gas-phase dissociation HMe-amd⁺ → CH3NCCH3 + NHMe⁺ (rearranged), parent molecule: N,N'-dimethylacetamidine
functional: ωB97M-V//ωB97X-D3(BJ)
remark: not checked against measurements
ΔE of dissociation at 0 K: 2.01 eV

cyclo[CH₂CH₂CH₂CH₂CHCH]* → cyclo[CH₂CH₂CH₂CHCHCH]* + H* on Mo(111)
functional: harmonic transition-state theory on optB88-vdW//rev-vdW-DF2
remark: the same calculation in rev-vdW-DF2 missed its lab check on barriers
log₁₀ of the forward rate constant k_f (s⁻¹) at 200 °C: 10.8
log₁₀ of the forward rate constant k_f (s⁻¹) at 300 °C: 11.3
log₁₀ of the forward rate constant k_f (s⁻¹) at 400 °C: 11.6
log10 of the site-normalized backward rate constant in s⁻¹ at unit coverages, 300 °C: 7.1
log₁₀ of the surface reaction probability per collision from the gas phase at 300 °C: 0.0

ionizing electron–RuF₂(OH) collision in the gas phase that yields the RuF₂ cation, a neutral OH fragment and 2 free electrons
functional: ωB97M-V//ωB97X-D3(BJ)
remark: not checked against measurements
thermodynamic threshold (T = 0 K): 12.70 eV

Si₂₂C₂₂O₃₃H₆₆ supercell representing low-k OSG (SiCOH) with one terminal methyl per Si, one NH3 molecule
functional: r2SCAN+rVV10
remark: not checked against measurements; the glass is a bond-switching model; in some cells what the saddle joins is unconfirmed, or the barrier is only a lower bound for its path, or a lower path may be missing, or one of the path's saddles is unconfirmed, so the barrier may be too low, or the top is approximate, as no saddle converged, or the gas only turns or shifts at the saddle
permeation energy barrier ΔE_perm (top of the easiest pathway through the glass, with the free gas as zero), median value for 5 cells: -0.03 eV
permeation barrier height ΔE‡ + ΔZPE (highest point of the easiest path through the glass minus the free gas, median of 5 cells): 0.04 eV
median E_a for diffusion (highest transition state on the easiest route through the glass vs. the most stable site, n = 5 cells): 0.40 eV
E_diff incl. ZPE (top of easiest path through the glass vs. lowest site, median of 5 cells): 0.41 eV